First-principles data

Calculations on LaRuIrB<sub>2</sub> in #119 with PBEsol+DMFT yield a largest lasting magnetic moment of any d shell in the paramagnetic regime of 0.034 Bohr magnetons, a largest instantaneous d-electron local moment of 1.480 Bohr magnetons and a mass enhancement factor of 1.029.